Computed values

α-cristobalite SiO2(101) with 4.9 single silanols per nm², surface O atom (bonded to Si, and to Hf of the adsorbate; 0.4 Å below the adsorbate-free surface's top heavy atom) beside the adsorbed product of the step O-H* + HfCp(NMe2)3 → O-Hf(NMe2)3* + CpH, coverage 0.61 per nm²; HSE06 ΔSCF on r2SCAN+rVV10 geometries (remark: its lab check passed, but had no case like this; the product may have lower forms); O 1s binding energy (referenced to the vacuum level of the adsorbate-free surface, calibrated to one measured line): 536.36 eV; O 1s BE shift from the substrate signal: -1.59 eV